DFT results

Q: What does rev-vdW-DF2//r2SCAN+rVV10 give for SiMe3Cl adsorbed on fluorinated bixbyite In2O3(111), with 10.1 F per nm² (coverage 0.56 per nm², reacted: split into SiC3H9 (on F) and Cl (on In), 1 Si-Cl bond opened) (remark: not checked against measurements; one of several forms of this termination; other products may be lower)?
A: The reactive adsorption energy from the gas (negative if exothermic) is -1.61 eV.

Q: What does r2SCAN+rVV10 give for N adsorbed on a freestanding MoSe2 monolayer (coverage 0.66 per nm², reacted: SeN (with Se from the surface, on Mo)) (remark: not checked against measurements; other products may be lower)?
A: The reactive adsorption energy from the gas (negative if exothermic) is -2.74 eV.

Task: estimate the RPBE-D3//r2SCAN+rVV10 result for GaEt3 adsorbed on Ge(100)-(2×1), with one Cl on each dimer atom (coverage 0.78 per nm², reacted: split into GaC4H10Cl (with Cl from the surface, on Cl) and C2H5 (on Ge), 1 Ga-C bond opened) (remark: not checked against measurements; other products may be lower).
Answer: reactive adsorption energy from the gas (negative if exothermic) -1.24 eV

Task: estimate the r2SCAN+rVV10 result for the SiH2Cl2/TiC(100) adsorption system with a bare substrate (coverage 0.82 per nm², reacted: split into SiH2Cl (on C and Ti) and Cl (on Ti), 1 Si-Cl bond opened) (remark: this method missed its lab check; other products may be lower).
Answer: reactive adsorption energy from the gas (negative if exothermic) -1.51 eV

Task: estimate the r2SCAN+rVV10 result for HNMe2 adsorbed on GaAs(110), with one OH on each top Ga and one H on each top As (coverage 0.74 per nm², reacted: C2H8N (with H from the surface, unbound)) (remark: not checked against measurements; the surface is metastable, as it has a lower form; other products may be lower).
Answer: reactive adsorption energy from the gas (negative if exothermic) -1.68 eV

Task: estimate the vdW-DF2 result for Sn(NMe2)4 adsorbed on bare TiN(111), ending in Ti (coverage 1.08 per nm², reacted: split into SnC6H16N3 (on Ti), C2H6N (on Ti) and 2 × H (on Ti), 1 Sn-N and 2 C-H bonds opened) (remark: the same calculation in r2SCAN+rVV10 missed its lab check).
Answer: reactive adsorption energy from the gas (negative if exothermic) -8.93 eV

Task: estimate the rev-vdW-DF2//r2SCAN+rVV10 result for ZrCl4 adsorbed on bare Si(111), with adatoms and rest atoms (2×2) (coverage 0.65 per nm², reacted: split into ZrCl3 (on Si) and Cl (on Si), 1 Zr-Cl bond opened) (remark: the same calculation in r2SCAN+rVV10 missed its lab check; other products may be lower).
Answer: reactive adsorption energy from the gas (negative if exothermic) -1.47 eV

Q: What does rev-vdW-DF2 give for OH adsorbed on bare WC(0001), ending in W (coverage 1.14 per nm², reacted: split into O (on W) and H (on W), 1 O-H bond opened) (remark: the same calculation in r2SCAN+rVV10 missed its lab check; other products may be lower)?
A: The reactive adsorption energy from the gas (negative if exothermic) is -5.85 eV.

Q: What does RPBE-D3//r2SCAN+rVV10 give for WF6 adsorbed on AlN(10-10), with one NH2 on each top Al and one H on each top N (coverage 1.08 per nm², reacted: split into WNH2F5 (with NH2 from the surface, on N) and F (on Al), 1 W-F bond opened) (remark: not checked against measurements; other products may be lower)?
A: The reactive adsorption energy from the gas (negative if exothermic) is -1.57 eV.

Q: What does r2SCAN+rVV10 give for O3 adsorbed on the clean Ni(100) surface (coverage 1.04 per nm², reacted: split into 3 × O (on Ni), 2 O-O bonds opened) (remark: this method missed its lab check; other products may be lower)?
A: The reactive adsorption energy from the gas (negative if exothermic) is -10.16 eV.

Task: estimate the vdW-DF2 result for GeH4 adsorbed on W(110)-(2×1)-O with 0.5 ML O in threefold hollows (coverage 0.88 per nm², reacted: split into GeH3 (on W) and H (on W), 1 Ge-H bond opened) (remark: not checked against measurements; other products may be lower).
Answer: reactive adsorption energy from the gas (negative if exothermic) -0.70 eV

Q: What does r2SCAN+rVV10 give for BCl3 adsorbed on the clean Re(0001) surface (coverage 0.95 per nm², reacted: split into BCl2 (on Re) and Cl (on Re), 1 B-Cl bond opened) (remark: this method missed its lab check; other products may be lower)?
A: The reactive adsorption energy from the gas (negative if exothermic) is -2.66 eV.

Task: estimate the r2SCAN+rVV10 result for adsorbed GeCl4 on a bare monoclinic HfO2 (-111) surface (coverage 0.76 per nm², reacted: split into GeCl3 (on Hf and O) and Cl (on Hf), 1 Ge-Cl bond opened) (remark: not checked against measurements; other products may be lower).
Answer: reactive adsorption energy from the gas (negative if exothermic) -2.54 eV

Q: What does r2SCAN+rVV10 give for SiMe3Cl adsorbed on bare diamond(100), with symmetric dimers (2×1) (coverage 0.99 per nm², reacted: split into SiC2H6Cl (on C) and CH3 (on C), 1 Si-C bond opened) (remark: this method missed its lab check; other products may be lower)?
A: The reactive adsorption energy from the gas (negative if exothermic) is -3.28 eV.

Task: estimate the r2SCAN+rVV10 result for NO adsorbed on Si0.5Ge0.5(100), with OH on each dimer's Si and H on its Ge, on alternate sides of the row (coverage 0.82 per nm², reacted: its N on 1 Ge and 1 Si, inserted into a surface bond, and in the surface 1 Ge-Si bond opened) (remark: not checked against measurements; one random arrangement of the alloy; other products may be lower).
Answer: reactive adsorption energy from the gas (negative if exothermic) -1.52 eV

Q: What does r2SCAN+rVV10 give for XeF2 adsorbed on the clean Ta(110) surface (coverage 0.81 per nm², reacted: split into Xe (unbound) and 2 × F (on Ta), 2 Xe-F bonds opened) (remark: this method missed its lab check)?
A: The reactive adsorption energy from the gas (negative if exothermic) is -8.87 eV.